First-principles data

gaseous HNO3, name: nitric acid by ωB97X-D3(BJ) -> Hirshfeld group charge of OH 0.07 e, N Hirshfeld charge 0.28 e, q_min (Hirshfeld, one O atom without attached H) -0.19 e, highest Hirshfeld (stockholder) charge on any O without a bound H -0.16 e